Calculated properties

r²SCAN on HSE06 geometries run on GaN (gallium nitride), Li-Ge pair (Li(Ga)–Ge(Ga)), charge +1, spin 1, about C1 symmetry, nucleus: Ga with 4 N at 1.92 to 1.96 Å, 1.94 Å from the atom with the most spin finished: C_Q(⁶⁹Ga) = -12.7 MHz, net spin within the atom's Voronoi cell = -0.006 electrons
PBEsol on HSE06 geometries run on quartz (SiO2) [P3221, No. 154], Ge-Ga pair (Ge(Si)–Ga(Si)), charge 0, spin 1/2, about C1 symmetry, nucleus: Ga with 4 O at 1.75 to 2.01 Å, part of the defect, 2.01 Å from the atom with the most spin (remark: HSE06, which gave the structure, may spread the hole too far) finished: C_Q(⁶⁹Ga) = 56.7 MHz, net spin within the atom's Voronoi cell = -0.008 electrons
r²SCAN on HSE06 geometries run on beta-Ga2O3 [C2/m, No. 12], Ca at the Ga position (Ca(Ga)), charge +1, spin 1, on the Ga site with 6 O at a mean 2.00 Å, about C1 symmetry, nucleus: Ga with 4 O at 1.81 to 1.91 Å, 1.91 Å from the atom with the most spin finished: C_Q(⁶⁹Ga) = 33.1 MHz, net spin within the atom's Voronoi cell = -0.006 electrons
HSE06 hybrid DFT run on InGaZnO4 (indium gallium zinc oxide) [P2/m, No. 10], Os at the Ga position (Os(Ga)), Ga and Zn ordered in rows, charge 0, spin 3/2, about Cs symmetry, nucleus: Ga with 5 O at 1.84 to 2.24 Å, 3.44 Å from the atom with the most spin, mean of 2 alike finished: C_Q(⁶⁹Ga) = 16.6 MHz, η_EFG = 0.44, net spin within the atom's Voronoi cell = 0.014 electrons, l = 0 projected spin population in the atom's PAW sphere = 0.008 electrons, p-orbital spin population in the atom's PAW sphere = 0.009 electrons, d contribution to the site's PAW-sphere spin magnetisation = 0.003 electrons
DD-PBE0 on HSE06 geometries run on monoclinic ZrO2 [P21/c, No. 14], Ga at the Zr position (Ga(Zr)), charge +2, spin 3/2, about C1 symmetry, nucleus: Ga with 5 O at 1.87 to 2.17 Å, part of the defect, 2.17 Å from the atom with the most spin (remark: a lower, rearranged state exists) finished: C_Q(⁶⁹Ga) = -25.9 MHz, net spin within the atom's Voronoi cell = -0.011 electrons
DD-PBE0 on HSE06 geometries run on α-Al2O3 [R-3c, No. 167], Cu-Ga pair (Cu(i)–Ga(Al)), charge +3, spin 1, about C1 symmetry, nucleus: Ga with 6 O at 1.85 to 2.20 Å, part of the defect, 3.78 Å from the atom with the most spin finished: C_Q(⁶⁹Ga) = 17.9 MHz, net spin within the atom's Voronoi cell = 0.002 electrons
DD-PBE0 on HSE06 geometries run on 4H-SiC, Ga-B pair (Ga(Si)–B(Si)), 4H polytype, charge -1, spin 1/2, on the hexagonal site of Si and the hexagonal site of Si, about C1 symmetry, nucleus: Ga with 4 C at 1.98 to 2.15 Å, part of the defect, 2.15 Å from the atom with the most spin finished: C_Q(⁶⁹Ga) = 44.9 MHz, net spin within the atom's Voronoi cell = 0.061 electrons